Ge₅SSe₃Te in R3m, -0.5% biaxial strain in the (0001) plane; PBEsol (remark: doubtful: it relaxed to a cell whose proportions differ from the given one's by over 8%); minimum optical phonon frequency ω_min at the Γ point (imaginary modes negative): 45.23 cm⁻¹
A15 IrNb₃, +1% biaxial strain in the (001) plane, other dimensions held; MACE-MPA-0 (machine-learned potential); minimum optical phonon frequency ω_min at the Γ point (imaginary modes negative): 69.61 cm⁻¹
CuLaOS in P4/nmm; PBEsol; minimum optical phonon frequency ω_min at the Γ point (imaginary modes negative): 69.62 cm⁻¹; isotropic average of the lattice thermal conductivity tensor at 300 K: 3.825 W/mK; phonon thermal conductivity κph in the plane normal to c at 300 K: 4.891 W/mK; c-axis lattice thermal conductivity at 300 K: 1.692 W/mK; Tr(κL)/3 at 300 K with zero isotopic mass variance: 3.836 W/mK
Cd₃In₃P₃SSe₂ in Cm, at 0.5 GPa; r2SCAN; minimum optical phonon frequency ω_min at the Γ point (imaginary modes negative): 43.73 cm⁻¹